Calculated properties

* HfO2 + 3.12 at.% Sr + 3.12 at.% Mo (cation basis), orthorhombic Pbca, antipolar, stress-free, one quasi-random Hf30SrMoO64 cell: r2SCAN+rVV10 mean Bader charge of Sr 1.59 e, mean Bader charge of Hf 2.73 e, mean Bader charge of Mo 2.85 e, mean Bader charge of O -1.35 e
* RuAl (CsCl structure) Σ3 (111)[1-10] STGB containing W substituted for Al, 1.62 solute atoms per nm²: r2SCAN (remark: the solute's site lies off the boundary plane) shortest W-Ru distance 2.51 Å, shortest W-Al distance 3.01 Å, Bader charge of the W solute 0.86 e, expansion normal to the boundary, relative to the clean one 0.05 Å
* monoclinic Ga2O3, pair made of Li at the Ga position and C at the O position, charge +1, spin 1/2, on the Ga site with 6 O at a mean 2.00 Å and the O site with 4 Ga at a mean 2.01 Å, about Cs symmetry, nucleus: O with 3 Ga at 1.83 to 1.88 Å, 2.62 Å from the atom with the most spin: HSE06 (remark: this charge is never the stable one) isotropic ¹⁷O hyperfine coupling a -29.7 MHz, axial ¹⁷O hyperfine coupling b (A∥ = a + 2b) -6.17 MHz, quadrupole coupling eQVzz/h of ¹⁷O 5.38 MHz, field-gradient asymmetry η 0.08, net spin on the atom (in its Voronoi cell) 0.035 electrons, net s spin on the atom (in its PAW sphere) 0.003 electrons
* the reaction SiCl3OH* → SiCl2OH* + Cl* on Si-terminated Mo5Si3(110): rev-vdW-DF2 Si-Cl distance in the transition state (breaking bond) 2.19 Å, magnitude of the transition state's imaginary frequency (rigid slab) 83 cm-1, net Bader charge on the adsorbate in the transition state -0.24 e, zero-point correction to the forward barrier -0.01 eV
* MoOCl3 on Mo(110) with 8.0 preadsorbed Cl atoms per nm², 1.12 nm² cell: optB88-vdW//rev-vdW-DF2 (remark: the same calculation in rev-vdW-DF2 missed its lab check on clean surfaces; the layer rearranges into a higher form than its reference, and a lower one may exist) adsorption energy (negative if bound) -0.93 eV
* thermal ALD of Ir on Ir(100) from Ir(acac)(CO)2, then H2, doses: 10 Pa for 2 s then 100 Pa for 10 s, with 5 s purges, acac: acetylacetonate: a mean-field microkinetic model on rev-vdW-DF2 (worse than guessing on published processes) (remark: this model missed its lab check; the model has no sink for the precursor's carbon, so any that stays limits growth; the precursor may go on decomposing, so the real window may end far lower; the film may be impure) lowest temperature of the ALD window (scanned from 50 to 400 °C) 175 °C
* shorted metal-ferroelectric-metal structure of Pca2_1 Hf0.5Zr0.5O2(001) with W(110) as top and bottom electrodes, 8 cation planes thick, ordered alloy, bcc W strained to fit the film, abrupt single-domain model, polarization counted from cubic fluorite, with Ta in place of the metal of the electrode's first plane at its top interface, polarized toward the top interface, at the interface that the polarization points away from: r2SCAN+rVV10 (remark: not checked against measurements) distance from the film's outermost cations to the electrode's first plane 2.79 Å, buckling of the electrode's first plane 0.25 Å, Bader charge of the nearer half of the electrode 3.12 e/nm², mean Bader charge of the film's outermost O -1.26 e, greatest height of the film's O beyond its outermost cations 1.47 Å
* non-crystalline In–Ga–Zn oxide with [In]:[Ga]:[Zn] = 2:3:1, Zn atom (with a share of the trapped electrons; neighbours O at 2.04, 2.05 and 2.29 Å; nearest metal Ga at 2.54 Å; 1.56 Å from the defect) at an O vacancy with one H 2.5 Å away (charge -1; as H on metal; the missing O was bonded to 2 Ga and 1 Zn; the metals nearest to the vacant site are Ga at 1.4 Å, Zn at 1.6 Å, Ga at 2.9 Å, Ga at 3.4 Å and Zn at 3.4 Å): LAK on r2SCAN geometries (remark: such values missed their lab check; a learned potential made the glass; metals trap two of the electrons, and in HSE06 such forms are almost never as stable as charge +1) quadrupole coupling C_Q of ⁶⁷Zn 23.5 MHz, field-gradient asymmetry η 0.38
* alpha-quartz GeO2, pair made of N at the O position and N at the O position, charge -1, spin 1/2, about C1 symmetry, nucleus: Ge with 1 N at 1.75 Å and 3 O at 1.77 to 1.79 Å, 4.39 Å from the atom with the most spin: DD-PBE0 on HSE06 geometries (remark: this charge is never the stable one) quadrupole coupling eQVzz/h of ⁷³Ge 61.5 MHz, net spin on the atom (in its Voronoi cell) 0.008 electrons
* InP, pair made of a P-on-In antisite defect and Mg at the In position, in its lowest form at each charge: r2SCAN relaxation volume (charge -1, Fermi level at the valence band top) -14.8 Å³, relaxation volume (charge -1, Fermi level at the conduction band bottom) -28.5 Å³, slope of the formation energy with tensile biaxial strain in the (001) plane (charge -1, Fermi level at the valence band top, minimum over orientations) 54 meV/%, slope of the formation energy with tensile biaxial strain in the (001) plane (charge -1, Fermi level at the valence band top, maximum over orientations) 59 meV/%, slope of the formation energy with tensile strain under uniaxial stress along [110] (charge -1, Fermi level at the valence band top, minimum over orientations) -3 meV/%, slope of the formation energy with tensile strain under uniaxial stress along [110] (charge -1, Fermi level at the valence band top, maximum over orientations) 62 meV/%
* aqueous cleavage of the Si-N bond of SiCl(OH)2-NHSiH3 (a cluster model of nitride with leftover Cl) by F⁻, 3 further explicit waters, etchant at 1 mol/L, associative path: PBE0-D3(BJ)/SMD//B3LYP-D4 (remark: this method missed its lab check; ωB97M-V's Si-N barriers are far below those from measured etch rates) Gibbs energy barrier at 25 °C (largest rise from the reactants or any minimum reached first) 70.1 kJ/mol, log10 of the Eyring rate per bond in s⁻¹ (25 °C, 1 mol/L of etchant) 0.5
* fourth intermediate in the aqueous cleavage of the Si-N bond of Si(OSiH3)(NH2)2-NHSiH3 (a cluster model of silicon oxynitride) by water (helped by NH3), 3 further explicit waters, etchant at 1 mol/L, associative path; at this point: adduct: B3LYP-D4/C-PCM Si-N distance (bond to the leaving group) 1.977 Å
* a Ga vacancy near the interface of HfO2 on GaAs(110), 1.1 Å into the GaAs from interface 2, the lower (110) face of GaAs against HfO2, at a site bonded to 3 As + 1 O: HSE06 (remark: one site in one model; this method missed its lab check) isotropic As-75 hyperfine coupling of the atom with the most spin (charge state -2) 91.8 MHz
* Al3Ni2 (P-3m1, trigonal), vacancy-mediated migration of Be, on Al's site, paired with a vacancy of Al: r2SCAN Bader charge of Be (in the lowest state) 1.46 e, magnetic moment of Be (in the lowest state) 0 μB, relaxation volume (in the lowest state) -8.6 Å³, shortest Be-Ni distance (in the lowest state) 2.32 Å, shortest Be-Al distance (in the lowest state) 2.81 Å
* AlAs, Mn interstitial: r2SCAN with HSE06 band edges (remark: a lower state may be missing) highest stable charge 2 e, lowest stable charge 0.00 e
* Si2Zr (Cmcm, orthorhombic), rearranged defect that replaces one Zr with B: PBEsol + defect scattering theory (remark: not checked against measurements; less reliable, as a host atom has left its site) residual resistivity in the dilute limit (averaged over directions) 36.4 μΩ cm per at.%